Calculated properties

- Fe₂Ni₇ in P-62m, neutral Ni-site vacancy (V_Ni) (11-fold site), simulation box of 27 atoms: GGA-PBEsol mean outward shift of the defect site's first shell of neighbours -0.032 Å, largest shift of a host atom 0.061 Å
- L-Mg₂NF, (001) surface plane, 7.5 Å thick layer: HSE surface energy 0.9 J/m2
- alpha-cristobalite GeO2 in P41212, Ag substituting for Ge, 1 in 8: r2SCAN+rVV10 (remark: doubtful: it includes the strain energy of another functional's geometry) substitution energy 8.2 eV
- MgNi₅P₂ in Immm: r²SCAN volume 12 Å³/atom
- MgRu₂Sn₂ in P4/mbm, (100) surface plane, 3.7 Å thick layer: r²SCAN work function 4.4 eV
- Zr₂Al₃, (110)-oriented slab, parent-cubic {210} orientation, thickness of about 9 Å, with replacement of the outermost aluminum by zinc: GGA-PBEsol calculated band gap 0.0 eV
- orthorhombic silver indium sulfide, (100) surface plane, 3.5 Å thick layer: vdW-DF2 (remark: doubtful: it includes the strain energy of another functional's geometry) surface energy 0.3 J/m2
- VAl₅, (10-10)-oriented slab, thickness ≈ 13 Å, indexed as {11-20} in the underlying hexagonal cell, Ga substituted for the outermost Al: r²SCAN (remark: doubtful) work function 4.0 eV
- CaRh2GaSi in I4mm, (100) surface, 4.1 Å film: r2SCAN+D3(BJ) density of states within about 0.2 eV of the Fermi level 0.713 states/eV per atom
- LaSc5Zn4 in P4/mmm, (110) surface, 9.4 Å film: MACE-MPA-0 (machine-learned potential) surface energy 1.1 J/m2
- Ta₄GaTe₂Se₂S₄ in Imm2: DFT-LDA formation energy -0.9 eV/atom
- Cs₃F₂Cl in P-3m1, (10-10) surface plane, 11.4 Å thick layer: PBEsol+D3(BJ) calculated band gap 4.2 eV